1. monoclinic HfO2 (space group P2_1/c, monoclinic), Ti_Hf, net spin 0 μB at charge 0 and 1 μB at charge -1: r2SCAN (remark: the host also self-traps holes; such energies were too low in their lab check) vertical PL energy, valence band hole captured by the defect at q = -1 2.41 eV, vertical optical ionization energy, hole to the valence band, initial charge state 0 4.21 eV